Computed values

r²SCAN gives ScBiO4 (P2/c) an atomic volume of 12.6 Å³ per atom.

r²SCAN predicts that Pd16B3 (C2/c) has an atomic volume of 13.9 Å³ per atom.